Computed values

Task: estimate the r2SCAN result for interstitial oxygen in amorphous indium gallium oxide (In:Ga = 2:1) (charge -2, as an oxide ion, with O bonded to Ga at 1.85 Å, In at 2.10 Å, In at 2.14 Å) (remark: a learned potential made the glass).
Answer: highest harmonic wavenumber of the defect's atoms, with the host held 679 cm-1 and Bader charge of that O -1.31 e

Q: What does r2SCAN give for interstitial chlorine in amorphous gallium zinc oxide (Ga:Zn = 2:1) (charge -1, as a chloride ion, with Cl bonded to Zn at 2.25 Å, Ga at 2.55 Å) (remark: a learned potential made the glass)?
A: The highest harmonic wavenumber of the defect's atoms, with the host held is 291 cm-1 and the Bader charge of that Cl is -0.67 e.

Task: estimate the r2SCAN result for a single H2O inserted into amorphous In-Ga-Zn oxide (1:4:1 cation ratio) as an intact molecule or an OH pair (charge 0, as two hydroxyls, with O bonded to Zn at 2.01 Å, Zn at 2.08 Å, In at 2.17 Å, and O bonded to Ga at 1.98 Å, Ga at 1.98 Å) (remark: a learned potential made the glass).
Answer: highest harmonic wavenumber of the defect's atoms, with the host held 3563 cm-1 and mean Bader charge of that O -1.27 e

Q: What does r2SCAN give for interstitial O in amorphous In-Ga-Zn oxide (In:Ga:Zn = 4:2:3) (charge -2, as an oxide ion, with O bonded to Zn at 1.93 Å, In at 2.11 Å, In at 2.20 Å, In at 2.55 Å) (remark: a learned potential made the glass)?
A: The highest harmonic wavenumber of the defect's atoms, with the host held is 579 cm-1 and the Bader charge of that O is -1.30 e.